Computed values

We ran r²SCAN on orthorhombic O4Se3Sm4 (Amm2, orthorhombic) and found that its energy offset between the first and second valence bands is 0.11 eV.
We ran r2SCAN+rVV10 on orthorhombic cerium diantimonide (Cmce, orthorhombic) and found that its DOS at the Fermi level (SOC included) is 0.58 per eV per atom.